DFT results

crystal  space group  case  functional  remark  formation energy [eV]
Ti-Mo-Al compound TiMoAl6  P4/mmm, tetragonal  Al(Mo)⁰, supercell size: 32 atoms, reference: pure elements  r²SCAN  -  2.12
hafnium platinum sulfide (Hf2PtS6)  P-3m1, trigonal  Hf(Pt)⁰, supercell size: 36 atoms, reference: pure elements  GGA-PBEsol  doubtful: it includes the strain energy of another functional's geometry  -2.63
potassium tantalum niobium oxide (K3TaNb2O9)  Pm, monoclinic  V(O)⁰ (site 7 of 9), supercell size: 30 atoms, reference: pure elements  r2SCAN+rVV10  -  5.87
Hg2AsCl2  C2/m  neutral Hg-on-Cl antisite (site 2 of 3), 40-atom cell, from the pure elements  r2SCAN+D3(BJ)-ATM  -  2.24
Ti2Mo2S5Te3  P3m1, trigonal  V(Te)⁰ (site 3 of 3), supercell size: 36 atoms, reference: pure elements  PET-OMat-S (machine-learned potential)  doubtful: it includes the strain energy of another functional's geometry  2.11
zinc chromium telluride (ZnCr2Te4)  Fd-3m, cubic  V(Zn)⁰, supercell size: 28 atoms, reference: pure elements  GGA-PBEsol  -  0.74
HfTiSi  Pnma  neutral Ti interstitial, 24-atom cell, from the pure elements  HSE  doubtful: it includes the strain energy of another functional's geometry  5.04
niobium aluminum antimonide (Nb2AlSb3)  P-4m2, tetragonal  He(i)⁰, supercell size: 24 atoms, reference: pure elements  DFT-LDA  doubtful: it includes the strain energy of another functional's geometry  2.20
YCu4Ga8  C2/m  neutral C interstitial, 26-atom cell, from the pure elements  GGA-PBEsol  -  2.31
sodium titanium selenide (NaTi5Se8)  C2/m, monoclinic  V(Ti)⁰ (site 3 of 3), supercell size: 28 atoms, reference: pure elements  HSE  doubtful: it includes the strain energy of another functional's geometry  2.28
Sc-Pd-Ni-Cu compound Sc4PdNi2Cu  R-3m, rhombohedral  Cu(Sc)⁰ (next to 3 Cu, 4 Ni and 1 Pd), supercell size: 32 atoms, reference: pure elements  GGA-PBEsol  -  1.17
ZrMnPt2  P4/mmm  neutral Pt vacancy, 32-atom cell, from the pure elements  SOGGA  doubtful: it includes the strain energy of another functional's geometry  3.25
Sr-Ca-Al-Sn compound Sr3Ca2Al5Sn  P-6m2, hexagonal  H(i)⁰, supercell size: 33 atoms, reference: pure elements  PET-OMAD-S (machine-learned potential)  -  -0.43
Nb-Rh-Cu compound NbRh2Cu  P4/mmm, tetragonal  B(i)⁰, supercell size: 32 atoms, reference: pure elements  HSE  doubtful: it includes the strain energy of another functional's geometry  1.08
tantalum niobium vanadium nitride (Ta2Nb2VN5)  P-6m2, hexagonal  N(i)⁰, supercell size: 40 atoms, reference: pure elements  HSE  doubtful: it includes the strain energy of another functional's geometry  4.19
hafnium iridium silicide (HfIr6Si4)  P-6m2, hexagonal  Hf(Ir)⁰ (11-fold site), supercell size: 33 atoms, reference: pure elements  GGA-PBEsol  -  0.22
Pt5S4Se3Te3  P1, triclinic  V(Se)⁰ (site 1 of 3), supercell size: 30 atoms, reference: pure elements  r2SCAN+D3(BJ)  -  1.72
silver copper titanium sulfide (Ag2CuTiS4)  I-42m, tetragonal  V(Ti)⁰, supercell size: 40 atoms, reference: pure elements  GGA-PBEsol  -  5.87
Rh-Pt-Al compound RhPtAl2  Cmmm, orthorhombic  Al(Pt)⁰, supercell size: 32 atoms, reference: pure elements  HSE  doubtful: it includes the strain energy of another functional's geometry  2.54
zirconium selenide (ZrSe2)  P6_3/mmc, hexagonal  V(Zr)⁰ (site 1 of 2), 36-atom simulation cell, Se-rich chemical potentials  r2SCAN+D3(BJ)-ATM  doubtful: it includes the strain energy of another functional's geometry  2.41
RaGa2SiSe6  P1  neutral Cu interstitial, 30-atom cell, from the pure elements  SCAN+rVV10  doubtful: it includes the strain energy of another functional's geometry  2.10
hafnium zirconium niobium nitride (HfZrNb2N4)  P-6m2, hexagonal  V(N)⁰ (next to 3 Nb and 3 Zr), supercell size: 32 atoms, reference: pure elements  r²SCAN  -  3.24
Ti-Ru-Al compound Ti3Ru4Al  Pmmm, orthorhombic  V(Ti)⁰ (14-fold site), supercell size: 32 atoms, reference: pure elements  PET-OMat-S (machine-learned potential)  -  4.42
Pb7S3Se4  C2/m  neutral Se-on-S antisite (site 2 of 2), 42-atom cell, from the pure elements  r²SCAN  -  0.03
Mg-Ir compound MgIr3  I4/mmm, tetragonal  H(i)⁰, 32-atom simulation cell, Ir-rich chemical potentials  r2SCAN+SOC  doubtful: it includes the strain energy of another functional's geometry  0.45
Si5Ge4Sn  Cm  neutral Ge interstitial, 30-atom cell, from the pure elements  PET-OMat-S (machine-learned potential)  -  3.08
Ca5Y3S8  R-3m  neutral Ca vacancy (site 2 of 3), 32-atom cell, from the pure elements  r²SCAN  doubtful  2.01
niobium titanium oxide (NbTi3O8)  Immm, orthorhombic  V(Ti)⁰ (site 2 of 2), supercell size: 36 atoms, reference: pure elements  GGA-PBEsol  -  6.75
LiCd2GaS4  I-42m  neutral Cd vacancy, 32-atom cell, from the pure elements  r²SCAN  -  4.57
yttrium scandium niobium germanide (YScNb2Ge2)  P4mm, tetragonal  V(Ge)⁰ (next to 4 Nb, 1 Sc and 4 Y), supercell size: 24 atoms, reference: pure elements  r²SCAN  -  3.92
Y8GaP3Se4  R-3m, rhombohedral  V(P)⁰, supercell size: 32 atoms, reference: pure elements  HSE  doubtful: it includes the strain energy of another functional's geometry  4.40
Li2SnS3  C2/c  neutral Sn vacancy (site 2 of 2), 24-atom cell, from the pure elements  HSE  doubtful: it includes the strain energy of another functional's geometry  7.06